First-principles data

Task: estimate the r²SCAN on HSE06 geometries result for Sn_Al in AlN (charge 0, spin 1/2, about Cs symmetry, nucleus: Al with 4 N at 1.89 to 1.90 Å, 5.22 Å from the atom with the most spin) (remark: this charge is never the stable one; rough, as it's sensitive to the k-mesh; the isotropic part lacks core polarization).
Answer: isotropic component of the aluminum-27 hyperfine interaction 10.5 MHz and b(²⁷Al) = (A∥ − A_iso)/2 0.33 MHz

Task: estimate the r²SCAN on HSE06 geometries result for Ru on Al's site in alpha-Al2O3 in R-3c (charge +2, spin 3/2, about C3 symmetry, nucleus: Al with 6 O at 1.84 to 1.96 Å, 3.33 Å from the atom with the most spin, mean of 3 alike) (remark: the isotropic part lacks core polarization).
Answer: isotropic component of the aluminum-27 hyperfine interaction 1.84 MHz and b(²⁷Al) = (A∥ − A_iso)/2 0.83 MHz